DFT results

| Compound | Case | Theory | Vacuum-referenced highest occupied level of the reacted slab once any volatile product has desorbed [eV] | Energy of the slab's lowest unoccupied state relative to the vacuum level after reaction and removal of any gas-phase product [eV] | Reaction-induced change in the cell's outward surface dipole, with any gaseous byproduct removed, relative to the surface before the step [e Å] |
|---|---|---|---|---|---|
| α-cristobalite SiO<sub>2</sub>(101) slab with 4.9 single Si–OH groups per square nanometer of surface | reaction O-SiH2(NEt2)* + NH3 → O-SiH(NH2)(NEt2)* + H2 (co-reactant's ligand exchange; following O-H* + SiH2(NEt2)2 → O-SiH2(NEt2)* + HNEt2; the grafted Si is bonded to one O of the surface), cell area 1.63 nm² | r²SCAN+rVV10 | -5.28 | -1.07 | -0.03 |